DFT results

Q: What does r2SCAN meta-GGA give for interstitial Na at the SiO2/Si0.75Ge0.25(001) interface (1.66×10¹⁴ per cm²) (remark: includes band bending; a lone dopant may differ; an idealized interface; this method failed its lab check)?
A: The upward shift of the SiO2 band edges relative to those of Si0.75Ge0.25 caused by the dopant is -2.23 eV.

Task: estimate the r2SCAN meta-GGA result for K interstitial at the rough Si(001)/SiO2 interface (0.42×10¹⁴ per cm²) (remark: a nearly equal site gives another shift; includes band bending; an idealized interface; this method failed its lab check).
Answer: ΔV_dopant (electron energy, SiO2 − Si) -1.16 eV

Task: estimate the r2SCAN meta-GGA result for interstitial H at the SiO2/Si(110) interface, abrupt model (1.59×10¹⁴ per cm²) (remark: another sort of site lies lower; a nearly equal site gives another shift; includes band bending; an idealized interface; this method failed its lab check).
Answer: ΔV_dopant (electron energy, SiO2 − Si) -0.37 eV

Task: estimate the HSE06 hybrid DFT result for interstitial Na at the SiO2/Si(111) interface, abrupt model (1.95×10¹⁴ per cm²) (remark: includes band bending; a lone dopant may differ; an idealized interface; this method failed its lab check).
Answer: ΔV_dopant (electron energy, SiO2 − Si) -2.44 eV

Q: What does HSE06 hybrid DFT give for B_Si at the CaF2/Si(111) heterointerface (1.95×10¹⁴ per cm²) (remark: includes band bending; an idealized interface; this method failed its lab check)?
A: The ΔV_dopant (electron energy, CaF2 − Si) is 0.35 eV.

Task: estimate the HSE06 hybrid DFT result for P in place of Si at the interface of SiO2 on Si(111), graded model (1.95×10¹⁴ per cm²) (remark: a nearly equal site gives another shift; includes band bending; an idealized interface; this method failed its lab check).
Answer: ΔV_dopant (electron energy, SiO2 − Si) -0.70 eV

Q: What does HSE06 hybrid DFT give for interfacial Sb occupying Ge or Si lattice sites in the SiO2/Si0.75Ge0.25(001) heterostructure (1.66×10¹⁴ per cm²) (remark: includes band bending; an idealized interface; this method failed its lab check)?
A: The upward shift of the SiO2 band edges relative to those of Si0.75Ge0.25 caused by the dopant is -0.66 eV.

Task: estimate the HSE06 hybrid DFT result for arsenic impurity on the Si site at an abrupt Si(110)/SiO2 interface (1.59×10¹⁴ per cm²) (remark: a nearly equal site gives another shift; includes band bending; an idealized interface; this method failed its lab check).
Answer: ΔV_dopant (electron energy, SiO2 − Si) -0.49 eV

Q: What does r2SCAN meta-GGA give for interstitial copper impurity at the interface between SiO2 and 4H-SiC(0001) (1.74×10¹⁴ per cm²) (remark: includes band bending; an idealized interface; this method failed its lab check)?
A: The upward shift of the SiO2 band edges relative to those of SiC caused by the dopant is -0.23 eV.

Task: estimate the HSE06 hybrid DFT result for La in place of Si at the interface of SiO2 on Si(001), model with a dimer (1.69×10¹⁴ per cm²) (remark: includes band bending; a lone dopant may differ; an idealized interface; this method failed its lab check).
Answer: ΔV_dopant (electron energy, SiO2 − Si) -0.82 eV

Q: What does r2SCAN meta-GGA give for Ga_Ge at the GeO2/Ge(111) heterointerface (1.79×10¹⁴ per cm²) (remark: includes band bending; an idealized interface; this method failed its lab check)?
A: The ΔV_dopant (electron energy, GeO2 − Ge) is 0.44 eV.

Q: What does r2SCAN meta-GGA give for boron impurity on the Si site at an abrupt Si(001)/SiO2 interface (0.42×10¹⁴ per cm²) (remark: includes band bending; an idealized interface; this method failed its lab check)?
A: The ΔV_dopant (electron energy, SiO2 − Si) is 0.20 eV.

Task: estimate the r2SCAN meta-GGA result for Sb_Si at the SiO2/Si(001) interface, interface model with a dimer (0.84×10¹⁴ per cm²) (remark: a nearly equal site gives another shift; includes band bending; an idealized interface; this method failed its lab check).
Answer: ΔV_dopant (electron energy, SiO2 − Si) -0.36 eV

Q: What does r2SCAN meta-GGA give for interstitial Cu at the SiO2/Si(001) interface, abrupt model (1.69×10¹⁴ per cm²) (remark: a nearly equal site gives another shift; includes band bending; an idealized interface; this method failed its lab check)?
A: The ΔV_dopant (electron energy, SiO2 − Si) is -0.34 eV.

Q: What does r2SCAN meta-GGA give for interstitial Li at the SiO2/Si(001) interface, abrupt model (0.42×10¹⁴ per cm²) (remark: includes band bending; an idealized interface; this method failed its lab check)?
A: The ΔV_dopant (electron energy, SiO2 − Si) is -0.92 eV.

Task: estimate the r2SCAN meta-GGA result for P in place of Ge or Si at the interface of SiO2 on Si0.75Ge0.25(001) (1.66×10¹⁴ per cm²) (remark: a nearly equal site gives another shift; includes band bending; an idealized interface; this method failed its lab check).
Answer: upward shift of the SiO2 band edges relative to those of Si0.75Ge0.25 caused by the dopant -0.81 eV

Task: estimate the r2SCAN meta-GGA result for In substituting for Si at the Si(001)/SiO2 interface (graded model) (0.42×10¹⁴ per cm²) (remark: includes band bending; an idealized interface; this method failed its lab check).
Answer: ΔV_dopant (electron energy, SiO2 − Si) 0.24 eV

Q: What does r2SCAN meta-GGA give for interfacial Al occupying Ge or Si lattice sites in the SiO2/Si0.5Ge0.5(001) heterostructure (0.81×10¹⁴ per cm²) (remark: includes band bending; an idealized interface; this method failed its lab check)?
A: The upward shift of the SiO2 band edges relative to those of Si0.5Ge0.5 caused by the dopant is 0.44 eV.

Task: estimate the r2SCAN meta-GGA result for SiO2/4H-SiC(0001) interface with Al on the Si site (1.74×10¹⁴ per cm²) (remark: includes band bending; an idealized interface; this method failed its lab check).
Answer: upward shift of the SiO2 band edges relative to those of SiC caused by the dopant 0.33 eV

Task: estimate the HSE06 hybrid DFT result for aluminum impurity replacing silicon at the interface between β-phase Si3N4 and Si(111) (1.95×10¹⁴ per cm²) (remark: includes band bending; an idealized interface; this method failed its lab check).
Answer: ΔV_dopant (electron energy, Si3N4 − Si) 0.23 eV

Q: What does r2SCAN meta-GGA give for interstitial iron impurity at the interface between SiO2 and 4H-SiC(0001) (1.74×10¹⁴ per cm²) (remark: includes band bending; an idealized interface; this method failed its lab check)?
A: The upward shift of the SiO2 band edges relative to those of SiC caused by the dopant is -0.47 eV.

Q: What does r2SCAN meta-GGA give for interstitial F at the SiO2/Si(001) interface, abrupt model (0.84×10¹⁴ per cm²) (remark: another sort of site lies lower; includes band bending; an idealized interface; this method failed its lab check)?
A: The ΔV_dopant (electron energy, SiO2 − Si) is 0.24 eV.

Q: What does HSE06 hybrid DFT give for F as an interstitial at the interface of SiO2 on Si0.75Ge0.25(001) (1.66×10¹⁴ per cm²) (remark: another sort of site lies lower; includes band bending; a lone dopant may differ; an idealized interface; this method failed its lab check)?
A: The upward shift of the SiO2 band edges relative to those of Si0.75Ge0.25 caused by the dopant is 0.19 eV.

Q: What does r2SCAN meta-GGA give for B_Ge at the GeO2/Ge(001) heterointerface (0.78×10¹⁴ per cm²) (remark: includes band bending; an idealized interface; this method failed its lab check)?
A: The ΔV_dopant (electron energy, GeO2 − Ge) is 0.22 eV.

Q: What does HSE06 hybrid DFT give for aluminum impurity on the Si site at an abrupt Si(111)/SiO2 interface (1.95×10¹⁴ per cm²) (remark: a nearly equal site gives another shift; includes band bending; this method puts another site lower; a lone dopant may differ; an idealized interface; this method failed its lab check)?
A: The ΔV_dopant (electron energy, SiO2 − Si) is 1.77 eV.

Task: estimate the r2SCAN meta-GGA result for interstitial Cl at the SiO2/Si0.75Ge0.25(001) interface (0.83×10¹⁴ per cm²) (remark: another sort of site lies lower; a nearly equal site gives another shift; includes band bending; an idealized interface; this method failed its lab check).
Answer: upward shift of the SiO2 band edges relative to those of Si0.75Ge0.25 caused by the dopant 0.26 eV